First-principles data

r2SCAN meta-GGA predicts that H30Si14C6O25 [No. 148] has a ΔEf of -1.6 eV per atom.
r2SCAN meta-GGA gives Rh7Na3B6 [No. 22] a ΔEf of -0.4 eV per atom.
GGA-PBE predicts that VP2O7 [No. 43] has a ΔEf of -2.2 eV per atom.
r2SCAN meta-GGA gives CoCa4O5 [No. 11] a ΔEf of -2.8 eV per atom.
r2SCAN meta-GGA predicts that RbNiBr3 [Pm-3m] has a ΔEf of -1.2 eV per atom.
r2SCAN meta-GGA gives YCs2F6 [No. 225] a ΔEf of -3.2 eV per atom.
r2SCAN+rVV10 gives Sn2ZnCl6 [No. 5] a ΔEf of -1.2 eV per atom.
r2SCAN meta-GGA predicts that Al3CoLu2 [No. 194] has a ΔEf of -0.5 eV per atom.
r2SCAN meta-GGA predicts that Bi2MnTi4Li [No. 140] has a ΔEf of -0.3 eV per atom.
GGA-PBE predicts that Mn2Sr2O5 [No. 55] has a ΔEf of -2.3 eV per atom.
r2SCAN meta-GGA gives Be2Li11N5 [No. 160] a ΔEf of -0.6 eV per atom.
GGA-PBE predicts that PdGdTe [No. 216] has a ΔEf of -1.0 eV per atom.
r2SCAN meta-GGA predicts that AlErSi [No. 63] has a ΔEf of -0.7 eV per atom.
GGA-PBE gives SnHf2S5 [No. 156] a ΔEf of -1.3 eV per atom.
r2SCAN meta-GGA gives InMn3O4 [No. 215] a ΔEf of -1.7 eV per atom.
r2SCAN meta-GGA gives spinel CdFe2O4 [Fd-3m] a ΔEf of -1.5 eV per atom. Measurements on CdFe2O4 (Fd-3m) find a formation enthalpy of -1065 kJ/mol, or -1.5769 eV/atom (298 K).